First-principles data

| Formula | Space group | Case | Functional | Calculated E_g [eV] | lab value |
|---|---|---|---|---|---|
| WC-type NbN | P-6m2 | +4.5% shear strain between [0001] and [11-20] | PBEsol+DMFT | 0.00 | unstrained NbN (phase not stated): band gap = 0 eV (a metal, no gap) |
| SrMnSeO6 | P312 | on the lattice of SrMnSO6 | evGW0@r2SCAN | 3.72 | - |
| ordered Hf0.5Zr0.5Mo2O8 | Pm | +1.6% biaxial strain in the (001) plane, other dimensions held | r2SCAN | 3.70 | - |
| Sc4AuHgC2 | P-6m2 | - | r2SCAN | 0.00 | - |
| CHI3 | P6_3 | at 8 GPa | B3PW91 | 2.53 | - |
| SrPbMgH6 | P3m1 | +3.6% shear strain between [0001] and [1-100] | HSE06 | 2.09 | - |
| Pb2AlNbO6 | Fm-3m | on the lattice of Ba2AlNbO6 | WC | 2.59 | - |
| Ba2PbMoO6 | I4/m | - | HSE12 | 2.67 | - |